{"formula": "Sr₂Sb₂O₇ weberite", "case": "at T = 300 K", "xc": "DFT (r2SCAN)", "κL along a in a single 100 nm grain [W/mK]": 2.9, "b-axis lattice thermal conductivity of a single 100 nm grain [W/mK]": 3.2, "phonon thermal conductivity in the c direction inside one 100 nm grain [W/mK]": 2.5}
{"formula": "CuMgInTe₃", "sg": "Cm", "case": "at T = 300 K", "xc": "r2SCAN+rVV10", "κL along a in a single 100 nm grain [W/mK]": 2.6, "b-axis lattice thermal conductivity of a single 100 nm grain [W/mK]": 3.9, "phonon thermal conductivity in the c direction inside one 100 nm grain [W/mK]": 2.4}